Simulation summary

crystal  symmetry  system  method  remark  Q (V_Si mechanism, equilibrium, Nb-rich, from the most stable site) [eV]  Q (V_Si mechanism, equilibrium, Si-rich, from the most stable site) [eV]
NbSi2  P6222  dissolved Ir, rich limits set by the pure elements or spontaneous vacancies, ignoring other compounds  RPBE on r2SCAN geometries  the same calculation in r2SCAN missed its lab check  1.88  4.32